First-principles data

With r2SCAN, harmonic, we obtain for orthorhombic NaEr$_{4}$Ge$_{4}$ (space group Pnma, orthorhombic) a single-axis r.m.s. atomic displacement √⟨u²⟩ of Ge at T = 298 K (r2SCAN meta-GGA) of 0.086 angstrom.

Calculations on monoclinic Ni$_{5}$Ge$_{3}$ (space group C2/c, monoclinic) with r2SCAN, harmonic yield a single-axis r.m.s. atomic displacement √⟨u²⟩ of Ge at T = 298 K (r2SCAN meta-GGA) of 0.083 angstrom.